First-principles data

PbCd3S2Te2 in P3m1, on the lattice of HgCd3S2Te2 / LDA / calculated energy gap 0.46 eV
orthorhombic NbRu3RhAl3 in Amm2, orthorhombic / OFR2 / calculated energy gap 0.00 eV
triclinic RbGaBr2Cl in P-1, triclinic / HSE06 / calculated energy gap 4.41 eV
cubic MoGe in P2_13, cubic / HISS / calculated energy gap 0.00 eV
tetragonal Zr2FeIn in P4/mmm, tetragonal / optB86b-vdW / calculated energy gap 0.00 eV
tetragonal CuPN2 in I-42d, tetragonal, uniaxial strain ∥ [001]: -2.4% / HSE06 / calculated energy gap 3.24 eV
trigonal bismuth sulfoiodide (BiSI) in P3m1, trigonal / HSE06+D3(BJ) / calculated energy gap 2.44 eV [experiment: BiSI (Pnma): optical gap = 1.58 eV (light polarised E perpendicular to c)]
tetragonal BaCuSn3 in I4mm, tetragonal, +0.5% (100) biaxial strain / r2SCAN / calculated energy gap 0.00 eV